Within r²SCAN, F at the Σ9 (221)[1-10] symmetric tilt grain boundary in fcc Ir (one solute atom per 0.89 nm²) (remark: not checked against measurements) is found to have a surface segregation energy from a substitutional site in bulk Ir, solute at its most stable site on either fracture surface (negative if bound) of -4.90 eV.